Ag$_4$In$_7$Sn (space group P$\bar{4}$3m, no. 215) | PBE | volume per atom: 24.9 Å3/atom
Mg2InGaAl2O8 (space group Pm, No. 6) | MACE-MPA-0 (machine-learned potential) | volume per atom: 11.0 Å3/atom
BaPbSn$_2$O$_6$ (space group P4/mmm, no. 123), +0.5% uniaxial strain parallel to [001] | r2SCAN | volume per atom: 13.9 Å3/atom
GaAlO3 (space group Pnma) | MACE-MPA-0 (machine-learned potential) | volume per atom: 9.1 Å3/atom